Computed values

We ran r2SCAN ΔSCF on r2SCAN+rVV10 geometries on a surface Y atom (bonded to 5 O, and to O of the adsorbate; 1.3 Å below the adsorbate-free surface's top heavy atom; one of 2 alike) beside the adsorbed product of the step O-H* + MoO2Cl2 → O-MoO2Cl* + HCl on hydroxylated cubic bixbyite Y₂O₃(111) (3.1 bridging OH/nm²) (coverage 0.52 per nm²) (remark: its lab check passed, but had no case like this; the product may have lower forms; less sure for a transition metal in a compound) and found that its core-level Y 3d5/2 binding-energy shift (relative to the substrate's own line) is 0.19 eV, its initial-state part of the Y 3d5/2 shift (relative to the substrate's own line) is 0.14 eV and its final-state (screening) part of the Y 3d5/2 shift (relative to the substrate's own line) is 0.05 eV.

When a Y atom (bonded to 6 N and 3 C) of gaseous tris(N,N'-diisopropylformamidinato)yttrium (Y(iPr-fmd)3) (isolated molecule) is calculated with RPBE ΔSCF on r2SCAN+rVV10 geometries (remark: its lab check passed, but lacked some of these elements; less sure for a transition metal in a compound), the core-level Y 3d5/2 binding-energy shift (relative to Y bonded to 15 C in gaseous YCp3) is -0.42 eV.